Task: estimate the PET-MAD-S 1.6 (machine-learned potential) result for cesium copper gallium iodide (Cs2CuGaI6) in Fm-3m.
Answer: lowest Γ-point phonon frequency excluding acoustic modes (imaginary reported as negative) -26.12 cm⁻¹